r2SCAN+U predicts that MnBaO3 (space group P63cm) has a vibrational free energy (50 K) of 63 meV/atom, a vibrational free energy (100 K) of 61 meV/atom, a vibrational free energy (200 K) of 50 meV/atom, a vibrational free energy (298 K) of 31 meV/atom, a vibrational free energy (600 K) of -62 meV/atom and a vibrational free energy (1000 K) of -241 meV/atom.

r²SCAN predicts that Pb2CuB2O6 (space group P21/c) has a vibrational free energy (50 K) of 82 meV/atom, a vibrational free energy (100 K) of 79 meV/atom, a vibrational free energy (200 K) of 67 meV/atom, a vibrational free energy (298 K) of 47 meV/atom, a vibrational free energy (600 K) of -45 meV/atom and a vibrational free energy (1000 K) of -221 meV/atom.

r²SCAN predicts that TiAl2O5 (space group Cmc21) has a vibrational free energy (50 K) of 84 meV/atom, a vibrational free energy (100 K) of 83 meV/atom, a vibrational free energy (200 K) of 78 meV/atom, a vibrational free energy (298 K) of 68 meV/atom, a vibrational free energy (600 K) of 2 meV/atom and a vibrational free energy (1000 K) of -139 meV/atom.

r²SCAN gives OsTe2 (space group Pa-3) a vibrational free energy (50 K) of 29 meV/atom, a vibrational free energy (100 K) of 26 meV/atom, a vibrational free energy (200 K) of 7 meV/atom, a vibrational free energy (298 K) of -22 meV/atom, a vibrational free energy (600 K) of -157 meV/atom and a vibrational free energy (1000 K) of -394 meV/atom.

r²SCAN gives pyrite-type ZnSe2 a vibrational free energy (50 K) of 24 meV/atom, a vibrational free energy (100 K) of 19 meV/atom, a vibrational free energy (200 K) of -5 meV/atom, a vibrational free energy (298 K) of -40 meV/atom, a vibrational free energy (600 K) of -192 meV/atom and a vibrational free energy (1000 K) of -453 meV/atom.

r²SCAN predicts that GaHg2CuS4 (space group I-4) has a vibrational free energy (50 K) of 32 meV/atom, a vibrational free energy (100 K) of 26 meV/atom, a vibrational free energy (200 K) of 3 meV/atom, a vibrational free energy (298 K) of -30 meV/atom, a vibrational free energy (600 K) of -174 meV/atom and a vibrational free energy (1000 K) of -424 meV/atom.

r2SCAN+rVV10 gives SnMnCu2Te4 (space group I-42m) a vibrational free energy (50 K) of 21 meV/atom, a vibrational free energy (100 K) of 15 meV/atom, a vibrational free energy (200 K) of -12 meV/atom, a vibrational free energy (298 K) of -51 meV/atom, a vibrational free energy (600 K) of -213 meV/atom and a vibrational free energy (1000 K) of -488 meV/atom.

r²SCAN gives Zn4SeS3 (space group R3m) a vibrational free energy (50 K) of 36 meV/atom, a vibrational free energy (100 K) of 33 meV/atom, a vibrational free energy (200 K) of 16 meV/atom, a vibrational free energy (298 K) of -11 meV/atom, a vibrational free energy (600 K) of -137 meV/atom and a vibrational free energy (1000 K) of -362 meV/atom.

r²SCAN gives Ti2Mg2CaO7 (space group Cmc21) a vibrational free energy (50 K) of 69 meV/atom, a vibrational free energy (100 K) of 68 meV/atom, a vibrational free energy (200 K) of 62 meV/atom, a vibrational free energy (298 K) of 48 meV/atom, a vibrational free energy (600 K) of -30 meV/atom and a vibrational free energy (1000 K) of -188 meV/atom.

r2SCAN+rVV10 predicts that Mg2CdSe3 (space group Cc) has a vibrational free energy (50 K) of 31 meV/atom, a vibrational free energy (100 K) of 26 meV/atom, a vibrational free energy (200 K) of 4 meV/atom, a vibrational free energy (298 K) of -28 meV/atom, a vibrational free energy (600 K) of -169 meV/atom and a vibrational free energy (1000 K) of -415 meV/atom.

r2SCAN+rVV10 predicts that GaAgTe2 (space group P-4m2) has a vibrational free energy (50 K) of 19 meV/atom, a vibrational free energy (100 K) of 11 meV/atom, a vibrational free energy (200 K) of -19 meV/atom, a vibrational free energy (298 K) of -61 meV/atom, a vibrational free energy (600 K) of -233 meV/atom and a vibrational free energy (1000 K) of -520 meV/atom.

r²SCAN predicts that B2 AgYb has a vibrational free energy (50 K) of 12 meV/atom, a vibrational free energy (100 K) of 2 meV/atom, a vibrational free energy (200 K) of -34 meV/atom, a vibrational free energy (298 K) of -81 meV/atom, a vibrational free energy (600 K) of -273 meV/atom and a vibrational free energy (1000 K) of -587 meV/atom.

r²SCAN predicts that MoTbB4 (space group Pbam) has a vibrational free energy (50 K) of 87 meV/atom, a vibrational free energy (100 K) of 86 meV/atom, a vibrational free energy (200 K) of 81 meV/atom, a vibrational free energy (298 K) of 69 meV/atom, a vibrational free energy (600 K) of 2 meV/atom and a vibrational free energy (1000 K) of -139 meV/atom.

r2SCAN+rVV10 predicts that CdIn4P4Se (space group R3m) has a vibrational free energy (50 K) of 34 meV/atom, a vibrational free energy (100 K) of 29 meV/atom, a vibrational free energy (200 K) of 9 meV/atom, a vibrational free energy (298 K) of -22 meV/atom, a vibrational free energy (600 K) of -158 meV/atom and a vibrational free energy (1000 K) of -397 meV/atom.

r2SCAN+rVV10 predicts that Ca3Se2S (space group Immm) has a vibrational free energy (50 K) of 31 meV/atom, a vibrational free energy (100 K) of 28 meV/atom, a vibrational free energy (200 K) of 11 meV/atom, a vibrational free energy (298 K) of -17 meV/atom, a vibrational free energy (600 K) of -147 meV/atom and a vibrational free energy (1000 K) of -378 meV/atom.

r²SCAN gives Ti3Sn (space group Cmcm) a vibrational free energy (50 K) of 33 meV/atom, a vibrational free energy (100 K) of 30 meV/atom, a vibrational free energy (200 K) of 14 meV/atom, a vibrational free energy (298 K) of -13 meV/atom, a vibrational free energy (600 K) of -138 meV/atom and a vibrational free energy (1000 K) of -364 meV/atom.

r2SCAN+U gives PtFeBiO6 (space group P-31c) a vibrational free energy (50 K) of 64 meV/atom, a vibrational free energy (100 K) of 63 meV/atom, a vibrational free energy (200 K) of 54 meV/atom, a vibrational free energy (298 K) of 37 meV/atom, a vibrational free energy (600 K) of -50 meV/atom and a vibrational free energy (1000 K) of -220 meV/atom.

r2SCAN+rVV10 predicts that CrTeSe4 (space group C2/m) has a vibrational free energy (50 K) of 27 meV/atom, a vibrational free energy (100 K) of 22 meV/atom, a vibrational free energy (200 K) of 1 meV/atom, a vibrational free energy (298 K) of -31 meV/atom, a vibrational free energy (600 K) of -175 meV/atom and a vibrational free energy (1000 K) of -424 meV/atom.

r²SCAN gives InSe2O5F (space group C2221) a vibrational free energy (50 K) of 63 meV/atom, a vibrational free energy (100 K) of 60 meV/atom, a vibrational free energy (200 K) of 48 meV/atom, a vibrational free energy (298 K) of 28 meV/atom, a vibrational free energy (600 K) of -71 meV/atom and a vibrational free energy (1000 K) of -257 meV/atom.

r2SCAN+U predicts that KGe2V3O9 (space group P63/mmc) has a vibrational free energy (50 K) of 71 meV/atom, a vibrational free energy (100 K) of 70 meV/atom, a vibrational free energy (200 K) of 61 meV/atom, a vibrational free energy (298 K) of 45 meV/atom, a vibrational free energy (600 K) of -38 meV/atom and a vibrational free energy (1000 K) of -203 meV/atom.

r²SCAN gives Ru7W (space group P-6m2) a vibrational free energy (50 K) of 35 meV/atom, a vibrational free energy (100 K) of 33 meV/atom, a vibrational free energy (200 K) of 19 meV/atom, a vibrational free energy (298 K) of -7 meV/atom, a vibrational free energy (600 K) of -126 meV/atom and a vibrational free energy (1000 K) of -343 meV/atom.

r²SCAN gives ScCuOTe (space group P4/nmm) a vibrational free energy (50 K) of 39 meV/atom, a vibrational free energy (100 K) of 35 meV/atom, a vibrational free energy (200 K) of 16 meV/atom, a vibrational free energy (298 K) of -13 meV/atom, a vibrational free energy (600 K) of -141 meV/atom and a vibrational free energy (1000 K) of -370 meV/atom.

r²SCAN predicts that TbCl2F (space group C2/c) has a vibrational free energy (50 K) of 34 meV/atom, a vibrational free energy (100 K) of 31 meV/atom, a vibrational free energy (200 K) of 13 meV/atom, a vibrational free energy (298 K) of -16 meV/atom, a vibrational free energy (600 K) of -145 meV/atom and a vibrational free energy (1000 K) of -376 meV/atom.

r²SCAN predicts that PtKIO6 (space group P312) has a vibrational free energy (50 K) of 70 meV/atom, a vibrational free energy (100 K) of 68 meV/atom, a vibrational free energy (200 K) of 59 meV/atom, a vibrational free energy (298 K) of 42 meV/atom, a vibrational free energy (600 K) of -44 meV/atom and a vibrational free energy (1000 K) of -212 meV/atom.